DFT results

* titanium (Ti) in Fm-3m, #225: GGA-PBEsol electronic density of states near the Fermi level (within about 0.2 eV) 1.654 states/eV per atom, average vF 3.540 10⁵ m/s
* BiGe2InP4 in I-4, #82: GGA-PBE electronic density of states near the Fermi level (within about 0.2 eV) 0.404 states/eV per atom
* Ag2Si2Sr in I4/mmm, #139: r2SCAN meta-GGA electronic density of states near the Fermi level (within about 0.2 eV) 0.280 states/eV per atom
* CaCu2Si2 in I4/mmm: GGA-PBEsol electronic density of states near the Fermi level (within about 0.2 eV) 0.303 states/eV per atom
* N3TaTiW in P-6, #174, at the lattice parameters of TaWMoN3: GGA-PBE (remark: doubtful) electronic density of states near the Fermi level (within about 0.2 eV) 0.132 states/eV per atom
* AlCoNbNi in Pmmm, #47, at the lattice parameters of NbRuCoNi: GGA-PBEsol electronic density of states near the Fermi level (within about 0.2 eV) 1.044 states/eV per atom, average vF 2.563 10⁵ m/s, highest spin magnetic moment among all atomic sites 0.000 μB
* CoAgAl in I4mm, +1.6% uniaxial strain along [001], other dimensions held: GGA-PBE (remark: doubtful) electronic density of states near the Fermi level (within about 0.2 eV) 0.502 states/eV per atom
* WC-type hafnium monosulfide in P-6m2, #187: LAK electronic density of states near the Fermi level (within about 0.2 eV) 0.056 states/eV per atom
* CaZn4Cu in Cmmm: GGA-PBEsol electronic density of states near the Fermi level (within about 0.2 eV) 0.421 states/eV per atom
* CrMoN2 in P-3m1, #164: GGA-PBE electronic density of states near the Fermi level (within about 0.2 eV) 0.645 states/eV per atom, average vF 4.531 10⁵ m/s
* HfN4Ti3 in P4/mmm, #123: optB88-vdW electronic density of states near the Fermi level (within about 0.2 eV) 0.415 states/eV per atom
* Nb5Ta in P2/m, #10: GGA-PBE electronic density of states near the Fermi level (within about 0.2 eV) 1.400 states/eV per atom
* FeS, sheet: GGA-PBEsol electronic density of states near the Fermi level (within about 0.2 eV) 0.503 states/eV per atom, mean in-plane stiffness (2D Young's modulus) 83.74 N/m
* AlGeSr in P-6m2, #187, at the lattice parameters of BaAlGe: r2SCAN meta-GGA electronic density of states near the Fermi level (within about 0.2 eV) 0.435 states/eV per atom, average vF 5.990 10⁵ m/s
* BiCa2NbO6 in P4/mmm, #123: GGA-PBE (remark: doubtful) electronic density of states near the Fermi level (within about 0.2 eV) 0.141 states/eV per atom
* NbW in R-3m, #166: GGA-PBE electronic density of states near the Fermi level (within about 0.2 eV) 1.162 states/eV per atom, energy relative to the Cmmm phase 460.0 meV per atom
* MoN2Ru in R-3m, #166: GGA-PBE electronic density of states near the Fermi level (within about 0.2 eV) 0.727 states/eV per atom, average vF 4.518 10⁵ m/s, Hill shear modulus 76.29 GPa, VRH Young's modulus 212.1 GPa, elastic stiffness constant C11 452.9 GPa, elastic stiffness constant C12 315.9 GPa
* RbGaOSe in Pmm2: PW91 electronic density of states near the Fermi level (within about 0.2 eV) 0.208 states/eV per atom, average vF 3.940 10⁵ m/s
* BaSrRuTiO6 in F-43m: r2SCAN meta-GGA electronic density of states near the Fermi level (within about 0.2 eV) 0.216 states/eV per atom, spin polarisation near the Fermi level -100 %, highest spin magnetic moment among all atomic sites 1.430 μB
* BiO3Ti in P4mm, #99: PBE+U electronic density of states near the Fermi level (within about 0.2 eV) 0.503 states/eV per atom
* manganese sulfide (MnS), 2D sheet: DFT-LDA electronic density of states near the Fermi level (within about 0.2 eV) 0.882 states/eV per atom, spin polarisation near the Fermi level -26.68 %, highest spin magnetic moment among all atomic sites 0.992 μB
* HfSi4Zr3 in Pm, #6: rev-vdW-DF2 electronic density of states near the Fermi level (within about 0.2 eV) 0.247 states/eV per atom
* CuO2Sn in P4/nmm, #129: GGA-PBE electronic density of states near the Fermi level (within about 0.2 eV) 0.380 states/eV per atom
* Ni5Al3 in Cmmm, -3% biaxial strain in the (001) plane, other dimensions held: GGA-PBEsol (remark: doubtful: the k-mesh, or the interpolation on it, may be too coarse) electronic density of states near the Fermi level (within about 0.2 eV) 0.460 states/eV per atom